DFT results

We ran r²SCAN on monoclinic Ga₁₆Sn₇ReO₃₂ [Cm] and found that its density is 5.30 g cm⁻³ and its E_coh per atom is 4.71 eV atom⁻¹.

When 2H-AgGaO2 [P63/mmc] is calculated with r²SCAN, the density is 7.27 g cm⁻³ and the E_coh per atom is 4.27 eV atom⁻¹.

When Ge12Sb6NTe24 [Cm] (no spin) is calculated with r2SCAN+rVV10, the density is 6.14 g cm⁻³, the E_coh per atom is 3.01 eV atom⁻¹ and the electronic DOS g(EF) is 0.369 per eV per atom.

When triclinic RbTl₃(IO₃)₆ [P1̄] is calculated with r²SCAN, the density is 5.88 g cm⁻³, the ΔE vs. competing phases is -1 meV per atom and the E_coh per atom is 2.92 eV atom⁻¹.

When tetragonal AgBe₇Sn₈As₁₆ [I4̄] is calculated with r2SCANh, the density is 5.32 g cm⁻³ and the ΔE vs. competing phases is 30 meV per atom.

We ran r²SCAN on monoclinic Bi₈NiAl₇(BO₃)₁₆ [C2] and found that its density is 4.41 g cm⁻³, its ΔE vs. competing phases is 40 meV per atom and its E_coh per atom is 5.92 eV atom⁻¹.

We ran r²SCAN on tetragonal InAl₈ [I4/mmm] and found that its density is 3.59 g cm⁻³, its ΔE vs. competing phases is 87 meV per atom, its E_coh per atom is 3.37 eV atom⁻¹ and its electronic DOS g(EF) is 0.41 per eV per atom.

When tetragonal Pu₂Ni₂Sn [P4/mbm] is calculated with r2SCAN+rVV10, the density is 12.36 g cm⁻³, the ΔE vs. competing phases is 37 meV per atom, the E_coh per atom is 4.53 eV atom⁻¹ and the electronic DOS g(EF) is 1.34 per eV per atom.

We ran r²SCAN on triclinic Zr₇Ta₈CuC₁₆ [P1̄] and found that its density is 10.21 g cm⁻³, its E_coh per atom is 7.88 eV atom⁻¹ and its electronic DOS g(EF) is 0.238 per eV per atom.

We ran r²SCAN on hexagonal CaLaIn [P6₃/mmc] and found that its density is 5.05 g cm⁻³, its ΔE vs. competing phases is -59 meV per atom, its E_coh per atom is 3.37 eV atom⁻¹ and its electronic DOS g(EF) is 0.15 per eV per atom.

When rhombohedral Nb₂Zn₁₇ [R3̄m] is calculated with r²SCAN, the density is 7.95 g cm⁻³, the E_coh per atom is 2.00 eV atom⁻¹ and the electronic DOS g(EF) is 0.239 per eV per atom.

When cubic PdIn₃₁Sb₃₂ [P4̄3m] is calculated with r2SCAN+rVV10, the density is 5.71 g cm⁻³, the ΔE vs. competing phases is 28 meV per atom, the E_coh per atom is 2.93 eV atom⁻¹ and the electronic DOS g(EF) is 0.21 per eV per atom.

When monoclinic CeMnSn [C2/m] is calculated with r²SCAN, the density is 8.16 g cm⁻³, the ΔE vs. competing phases is 214 meV per atom, the E_coh per atom is 3.81 eV atom⁻¹ and the electronic DOS g(EF) is 0.46 per eV per atom.

When tetragonal lanthanum cobalt oxyphosphide [P4/nmm] is calculated with r²SCAN, the density is 6.22 g cm⁻³, the ΔE vs. competing phases is -55 meV per atom, the E_coh per atom is 5.82 eV atom⁻¹ and the electronic DOS g(EF) is 0.22 per eV per atom.

When orthorhombic LaMg₄Al₂ [Cmmm] is calculated with r²SCAN, the density is 2.90 g cm⁻³, the ΔE vs. competing phases is 24 meV per atom, the E_coh per atom is 2.77 eV atom⁻¹ and the electronic DOS g(EF) is 0.43 per eV per atom.

When triclinic NaBa₇Sr₈(O₂)₁₆ [P1] is calculated with r2SCAN0, the density is 4.96 g cm⁻³ and the ΔE vs. competing phases is 36 meV per atom.

When orthorhombic Ba₃In₃Al₂ [Cmcm] is calculated with r²SCAN, the density is 5.11 g cm⁻³, the ΔE vs. competing phases is 18 meV per atom, the E_coh per atom is 3.05 eV atom⁻¹ and the electronic DOS g(EF) is 0.41 per eV per atom.

When orthorhombic Pb₁₆Ti₁₅MoO₄₈ [Fmm2] is calculated with r²SCAN, the density is 7.76 g cm⁻³, the ΔE vs. competing phases is 13 meV per atom, the E_coh per atom is 5.70 eV atom⁻¹ and the electronic DOS g(EF) is 0.00 per eV per atom.

When trigonal Ge₃Te₂S [P3m1] is calculated with r2SCAN+rVV10, the density is 5.65 g cm⁻³, the ΔE vs. competing phases is 81 meV per atom and the E_coh per atom is 3.44 eV atom⁻¹.

In the lab, SrBi2Ta2O9 (Cmc21) shows a density of 8.801 g/cm³ (from XRD lattice parameters). When orthorhombic SBT [Cmc2₁] is calculated with r²SCAN, the density is 8.66 g cm⁻³, the ΔE vs. competing phases is -19 meV per atom and the E_coh per atom is 5.99 eV atom⁻¹.

When cubic Ca₄Sb₃ [I4̄3d] is calculated with r2SCAN+rVV10, the density is 4.17 g cm⁻³, the ΔE vs. competing phases is 25 meV per atom, the E_coh per atom is 3.65 eV atom⁻¹ and the electronic DOS g(EF) is 0.74 per eV per atom.

When triclinic Hg₈Cd₁₅TcSe₁₆S₈ [P1] is calculated with r2SCAN+rVV10, the density is 6.20 g cm⁻³, the ΔE vs. competing phases is 84 meV per atom, the E_coh per atom is 2.60 eV atom⁻¹ and the electronic DOS g(EF) is 0.00 per eV per atom.

When orthorhombic La₂ZrO₅ [Pnma] is calculated with r²SCAN, the density is 5.65 g cm⁻³, the ΔE vs. competing phases is 23 meV per atom and the E_coh per atom is 7.21 eV atom⁻¹.

When tetragonal Mo₂MnB₂ [P4/mbm] is calculated with r²SCAN, the density is 8.36 g cm⁻³, the ΔE vs. competing phases is -64 meV per atom, the E_coh per atom is 5.87 eV atom⁻¹ and the electronic DOS g(EF) is 0.33 per eV per atom.